| compound | space group | functional | remark | energy of mixing ΔE_mix (reference states: CGe2Si5 and CGe2Pb5, both in space group I-42m) [meV per atom] |
|---|---|---|---|---|
| C1 Ge2 Pb3 Si2 | Cm, #8 | PBEsol+D3(BJ) | doubtful: it includes the strain energy of another functional's geometry | 120.9 |